Compound & System & Method & Remark & Core-level Ir 4f7/2 binding energy (from the Fermi level, calibrated to one measured line) [eV] & Core-level Ir 4f7/2 binding-energy shift (relative to the substrate's own line) [eV] & Initial-state part of the Ir 4f7/2 shift (relative to the substrate's own line) [eV] & Final-state (screening) part of the Ir 4f7/2 shift (relative to the substrate's own line) [eV] \\
\hline
adsorbate-free Ir(111) & surface Ir atom (bonded to 9 Ir, and to N of the adsorbate; level with the adsorbate-free surface's top heavy atom; one of 3 alike) beside the adsorbed product of the step N2H4 → NHNH2* + H* (N2H4 dissociates at a bond to H), θ = 0.98 nm⁻² & r²SCAN ΔSCF on r²SCAN+rVV10 geometries & the product may have lower forms & 60.66 & -0.15 & -0.24 & 0.09 \\